clean (100)-oriented TiN surface, MoCl5 adsorbed on a full inhibitor layer of 1,2-ethanedithiol (bound by ethanedithiol → C2H5S2* + ½ H2; 3.4 per nm²), less one molecule per cell,, surface cell area 1.78 nm² / transition-state theory on optB88-vdW//r2SCAN+rVV10 (remark: not checked against measurements; the reference layer relaxed to a lower form; with estimated vibrations) / Arrhenius activation energy of molecular desorption at 400 °C 3.42 eV / log10 of the rate coefficient for molecular desorption in s⁻¹ at 250 °C -13.7 / log10 of the rate coefficient for molecular desorption in s⁻¹ at 400 °C -6.3 / log10 of the rate coefficient for molecular desorption in s⁻¹ at 550 °C -1.7
Ru (0001), bare, dicobalt hexacarbonyl tert-butylacetylene adsorbed on a full inhibitor layer of aniline (bound by aniline → C6H6N* + ½ H2; 1.9 per nm²), less one molecule per cell,, surface cell area 1.57 nm² / transition-state theory on optB88-vdW//r2SCAN+rVV10 (remark: not checked against measurements; with estimated vibrations) / Arrhenius activation energy of molecular desorption at 250 °C 6.26 eV / log10 of the rate coefficient for molecular desorption in s⁻¹ at 150 °C -52.0 / log10 of the rate coefficient for molecular desorption in s⁻¹ at 250 °C -37.7 / log10 of the rate coefficient for molecular desorption in s⁻¹ at 350 °C -28.0
Mo (110), bare, MoCl5 adsorbed on a full inhibitor layer of octylphosphonic acid (bound by OctPO3H2 → PC8H18O3* + ½ H2; 5.9 per nm²), less one molecule per cell,, surface cell area 1.54 nm² / transition-state theory on rev-vdW-DF2//r2SCAN+rVV10 (remark: not checked against measurements; each molecule is taken to wait as the bound ion; the adsorbed precursor is ionized, so this holds only at about one per cell; the reference layer relaxed to a lower form; with estimated vibrations) / Arrhenius activation energy of molecular desorption at 400 °C 1.24 eV / log10 of the rate coefficient for molecular desorption in s⁻¹ at 250 °C 4.9 / log10 of the rate coefficient for molecular desorption in s⁻¹ at 400 °C 7.6 / log10 of the rate coefficient for molecular desorption in s⁻¹ at 550 °C 9.3
bare Ge(100), with buckled dimers (p(2×2)), (tert-butyl)phosphine adsorbed, 1.28 nm² cell / transition-state theory on HSE06-D3(BJ)//r2SCAN+rVV10 (remark: not checked against measurements) / Arrhenius activation energy of molecular desorption at 250 °C 1.58 eV / log10 of the rate coefficient for molecular desorption in s⁻¹ at 150 °C -1.7 / log10 of the rate coefficient for molecular desorption in s⁻¹ at 250 °C 1.9 / log10 of the rate coefficient for molecular desorption in s⁻¹ at 350 °C 4.3 / log10 of the rate coefficient for molecular desorption in s⁻¹ at 450 °C 6.1
Cu2O(100) slab with 5.6 bridge-bonded OH per nm² (native Cu oxide model), bis(ethylcyclopentadienyl)ruthenium adsorbed on a full inhibitor layer of 3-hexyne (bound by hexyne + H* → C6H11*; 2.8 per nm²), surface cell area 1.43 nm² / transition-state theory on optB88-vdW//r2SCAN+rVV10 (remark: not checked against measurements; with estimated vibrations) / Arrhenius activation energy of molecular desorption at 250 °C 0.82 eV / log10 of the rate coefficient for molecular desorption in s⁻¹ at 150 °C 8.4 / log10 of the rate coefficient for molecular desorption in s⁻¹ at 250 °C 10.3 / log10 of the rate coefficient for molecular desorption in s⁻¹ at 350 °C 11.6
w-CoO(0001) with a bridging OH density of 5.7 × 10¹⁴ cm⁻² (Co native oxide model), tricarbonyl(trimethylenemethane)ruthenium adsorbed on a full inhibitor layer of (dimethylamino)trimethylsilane (bound by SiMe3(NMe2) + H* → SiC3H9* + C2H7N; 2.8 per nm²), less one molecule per cell,, surface cell area 1.40 nm² / transition-state theory on optB88-vdW//r2SCAN+rVV10 (remark: not checked against measurements; this method nearly closes the oxide's gap; with estimated vibrations) / Arrhenius activation energy of molecular desorption at 250 °C 0.84 eV / log10 of the rate coefficient for molecular desorption in s⁻¹ at 150 °C 7.5 / log10 of the rate coefficient for molecular desorption in s⁻¹ at 250 °C 9.4 / log10 of the rate coefficient for molecular desorption in s⁻¹ at 350 °C 10.7
bare amorphous Al2O3 surface, tricarbonyl(trimethylenemethane)ruthenium adsorbed on a full inhibitor layer of (dimethylamino)trimethylsilane (bound by SiMe3(NMe2) → SiC4H12N* + CH3*; 0.9 per nm²), surface cell area 1.11 nm² / transition-state theory on rev-vdW-DF2//r2SCAN+rVV10 (remark: not checked against measurements; one patch of a glass that a learned potential made; with estimated vibrations) / Arrhenius activation energy of molecular desorption at 250 °C 0.68 eV / log10 of the rate coefficient for molecular desorption in s⁻¹ at 150 °C 9.4 / log10 of the rate coefficient for molecular desorption in s⁻¹ at 250 °C 11.0 / log10 of the rate coefficient for molecular desorption in s⁻¹ at 350 °C 12.0
GaN(0001) with 0.75 ML OH + 0.25 ML H2O on the surface Ga atoms, MoO2Cl2 adsorbed, surface cell area 1.05 nm² / transition-state theory on ωB97M-V//r2SCAN+rVV10 (remark: not checked against measurements; includes a rearrangement of the surface; the polar slab has an unscreened field; the slab has a lower form) / Arrhenius activation energy of molecular desorption at 250 °C 1.41 eV / log10 of the rate coefficient for molecular desorption in s⁻¹ at 150 °C 2.8 / log10 of the rate coefficient for molecular desorption in s⁻¹ at 250 °C 6.1 / log10 of the rate coefficient for molecular desorption in s⁻¹ at 350 °C 8.2 / log10 of the rate coefficient for molecular desorption in s⁻¹ at 450 °C 9.8
W (110), bare, MoF6 adsorbed on a full inhibitor layer of aniline (bound by aniline → C6H6N* + ½ H2; 2.7 per nm²), less one molecule per cell,, surface cell area 1.48 nm² / transition-state theory on optB88-vdW//r2SCAN+rVV10 (remark: not checked against measurements; with estimated vibrations) / Arrhenius activation energy of molecular desorption at 400 °C 4.16 eV / log10 of the rate coefficient for molecular desorption in s⁻¹ at 250 °C -23.5 / log10 of the rate coefficient for molecular desorption in s⁻¹ at 400 °C -14.6 / log10 of the rate coefficient for molecular desorption in s⁻¹ at 550 °C -8.9
clean c-TaN(100), distorted, (benzene)(1,3-cyclohexadiene)ruthenium adsorbed, surface cell area 1.54 nm² / transition-state theory on optB88-vdW//r2SCAN+rVV10 (remark: not checked against measurements; a structure isn't fully relaxed; crowded by its periodic images; its electronic state is in doubt; the adsorbed molecule has a nearly broken bond; the ideal slab's distortion is peculiar to this cell) / Arrhenius activation energy of molecular desorption at 250 °C 2.97 eV / log10 of the rate coefficient for molecular desorption in s⁻¹ at 150 °C -15.4 / log10 of the rate coefficient for molecular desorption in s⁻¹ at 250 °C -8.6 / log10 of the rate coefficient for molecular desorption in s⁻¹ at 350 °C -4.0 / log10 of the rate coefficient for molecular desorption in s⁻¹ at 450 °C -0.7
Cu (100), bare, MoCl5 adsorbed, surface cell area 1.01 nm² / transition-state theory on rev-vdW-DF2//r2SCAN+rVV10 (remark: this method missed its lab check on desorption) / Arrhenius activation energy of molecular desorption at 250 °C 3.07 eV / log10 of the rate coefficient for molecular desorption in s⁻¹ at 150 °C -19.1 / log10 of the rate coefficient for molecular desorption in s⁻¹ at 250 °C -12.1 / log10 of the rate coefficient for molecular desorption in s⁻¹ at 350 °C -7.4 / log10 of the rate coefficient for molecular desorption in s⁻¹ at 450 °C -4.0
amorphous SiO2 with 4.1×10¹⁴ OH/cm², Mo(CO)6 adsorbed on a full inhibitor layer of (dimethylamino)dimethyl(octyl)silane (bound by SiMe2(nOct)(NMe2) + H* → SiC10H23* + C2H7N; 2.8 per nm²), less one molecule per cell,, surface cell area 1.45 nm² / transition-state theory on optB88-vdW//r2SCAN+rVV10 (remark: not checked against measurements; a better pose may have been missed; one patch of a glass that a learned potential made; the reference layer relaxed to a lower form; the slab has a lower form; with estimated vibrations) / Arrhenius activation energy of molecular desorption at 250 °C 0.63 eV / log10 of the rate coefficient for molecular desorption in s⁻¹ at 150 °C 8.8 / log10 of the rate coefficient for molecular desorption in s⁻¹ at 250 °C 10.3 / log10 of the rate coefficient for molecular desorption in s⁻¹ at 350 °C 11.3